Calculated properties

Within r²SCAN+D3(BJ), Co1 O8 Rh3 (space group R-3m) is found to have a density of states within about 0.4 eV of the Fermi level of 0.702 states/eV per atom, a spin polarisation near the Fermi level of -27.07 %, a highest zone-centre vibration of the computed cell of 554.5 cm⁻¹ and a largest spin moment on one atom of 0.499 μB. Bi1 O4 S4 Sb3 (space group Amm2) was studied in DFT-r2SCAN, where its density of states within about 0.4 eV of the Fermi level equals 0.070 states/eV per atom and its highest zone-centre vibration of the computed cell equals 524.5 cm⁻¹. Within DFT-HSE06, Ga2 In1 S3 Sc6 (space group C2/m) is found to have a density of states within about 0.4 eV of the Fermi level of 0.361 states/eV per atom. Hf1 Nb7 Ta1 (space group Cm) was studied in r²SCAN+D3(BJ), where its density of states within about 0.4 eV of the Fermi level equals 1.314 states/eV per atom and its energy of mixing from Ta2Nb7 and Hf2Nb7 in the C2/m structure equals 6.613 meV/atom. Hf1 Nb1 O7 Si2 (space group C2) was studied in DFT (LDA), where its density of states within about 0.4 eV of the Fermi level equals 0.342 states/eV per atom. Cd2 Cu1 O4 Zn1 (space group P-42m) was studied in PBEsol+SOC, where its density of states within about 0.4 eV of the Fermi level equals 0.421 states/eV per atom, its largest spin moment on one atom equals 0.558 μB and its largest orbital moment on one atom, in size equals 0.132 μB. Within N12, Al8 Lu1 Zr3 (space group P3m1) is found to have a density of states within about 0.4 eV of the Fermi level of 0.429 states/eV per atom. Within DFT-r2SCAN, Pt3ZrS5Te3 (space group P3m1) is found to have a density of states within about 0.4 eV of the Fermi level of 0.244 states/eV per atom. LaY3Fe4C4 (space group I4mm) was studied in PBEsol+SOC, where its density of states within about 0.4 eV of the Fermi level equals 0.857 states/eV per atom. In1 Sb1 (space group P4/nmm) was studied in DFT-r2SCAN (remark: doubtful: it relaxed to a cell whose proportions differ from the given one's by over 8%), where its density of states within about 0.4 eV of the Fermi level equals 0.349 states/eV per atom and its highest zone-centre vibration of the computed cell equals 159.8 cm⁻¹. Within optB88-vdW, ordered Sn0.4Si0.1Ge0.5 (space group Imm2) is found to have a density of states within about 0.4 eV of the Fermi level of 0.120 states/eV per atom and an energy of mixing from Sn2Si3 and Sn2Ge3 in the Imm2 structure of 7.165 meV/atom. B2 Ir2 Lu1 N1 (space group I4/mmm) was studied in DFT-r2SCAN, where its density of states within about 0.4 eV of the Fermi level equals 0.181 states/eV per atom and its highest zone-centre vibration of the computed cell equals 1209 cm⁻¹. Ta2GaB (space group Cm) was studied in DFT-PBEsol, where its density of states within about 0.4 eV of the Fermi level equals 0.316 states/eV per atom. Au1 Bi1 Pb1 (space group F-43m) was studied in DFT-r2SCAN (remark: doubtful), where its density of states within about 0.4 eV of the Fermi level equals 0.356 states/eV per atom. Nb1 Os3 Rh6 Ta2 (space group C2/m) was studied in DFT-HSE06, where its density of states within about 0.4 eV of the Fermi level equals 0.490 states/eV per atom and its energy of mixing from TaOsRh2 and NbOsRh2 in the P4/mmm structure equals -0.010 meV/atom. Within DFT-PBEsol, O5 Pr2 S2 Sn2 (space group I4/mmm) (same cell size and shape as Pr2Ti2O5S2) is found to have a density of states within about 0.4 eV of the Fermi level of 1.091 states/eV per atom, a spin polarisation near the Fermi level of 96.64 % and a largest spin moment on one atom of 1.843 μB. Within LAK, Co2 Ge2 Lu1 (space group Fmmm) is found to have a density of states within about 0.4 eV of the Fermi level of 0.457 states/eV per atom. Within optB88-vdW, Ga1 Sb1 Se1 Te2 (space group Cm) is found to have a density of states within about 0.4 eV of the Fermi level of 0.253 states/eV per atom. Within DFT-PBEsol, Ca2NiPtGa (space group Cm) is found to have a density of states within about 0.4 eV of the Fermi level of 0.517 states/eV per atom, a highest zone-centre vibration of the computed cell of 236.9 cm⁻¹ and an energy of mixing from Ca2Ni2Ga and Ca2Pt2Ga in the Immm structure of -15.69 meV/atom. Within DFT (LDA), CuGe2P3 (space group Cm) is found to have a density of states within about 0.4 eV of the Fermi level of 0.109 states/eV per atom. Within DFT (LDA), As2 Cr1 Ta1 (space group P-3m1) is found to have a density of states within about 0.4 eV of the Fermi level of 0.705 states/eV per atom and a largest spin moment on one atom of 2.537 μB. Within vdW-DF2, B2 CoAl is found to have a density of states within about 0.4 eV of the Fermi level of 0.564 states/eV per atom. LaSc2In2Ga (space group I4/mmm) was studied in DFT-r2SCAN, where its density of states within about 0.4 eV of the Fermi level equals 0.625 states/eV per atom, its highest zone-centre vibration of the computed cell equals 228.5 cm⁻¹ and its energy of mixing from LaSc2In3 and LaSc2Ga3 in the P4/mmm structure equals 24.11 meV/atom. Within DFT-HSE06, C4 Ge2 Si5 Ta1 (space group P3m1) is found to have a density of states within about 0.4 eV of the Fermi level of 0.231 states/eV per atom. C54-TiSi2 was studied in DFT-PBEsol, where its density of states within about 0.4 eV of the Fermi level equals 0.365 states/eV per atom. Within DFT (LDA), La3InC (space group Pm-3m) is found to have a density of states within about 0.4 eV of the Fermi level of 0.714 states/eV per atom. In3 Ru6 Ta2 Zr1 (space group Cmmm) was studied in N12, where its density of states within about 0.4 eV of the Fermi level equals 0.255 states/eV per atom and its energy of mixing from TaRu2In and ZrRu2In in the P4/mmm structure equals -21.12 meV/atom. Within DFT-r2SCAN, Fe1 Ni4 Pt4 (space group I4/mmm) is found to have a density of states within about 0.4 eV of the Fermi level of 0.702 states/eV per atom, a spin polarisation near the Fermi level of -50.52 %, a shear modulus (Hill average) of 102.2 GPa, a Young's modulus (Hill average) of 267.6 GPa, an elastic constant C11 of 388.5 GPa and an elastic constant C12 of 127.7 GPa. Within DFT (LDA), Cu1 Rh1 Ta6 W4 (space group I4/mmm) is found to have a density of states within about 0.4 eV of the Fermi level of 0.747 states/eV per atom. In2 Mg6 Sr1 (space group P4/mmm) was studied in TM, where its density of states within about 0.4 eV of the Fermi level equals 0.418 states/eV per atom. ordered WGe0.5Si1.5 (space group P4/mmm) was studied in DFT-r2SCAN, where its density of states within about 0.4 eV of the Fermi level equals 0.132 states/eV per atom. Within DFT-PBEsol, Sc3Ti3Ru2Al4 (space group I4/mmm) (+2.25% shear strain between [100] and [001]) is found to have a density of states within about 0.4 eV of the Fermi level of 0.784 states/eV per atom, an energy relative to the unstrained cell of 2.096 meV/atom and a shear stress of 1.836 GPa.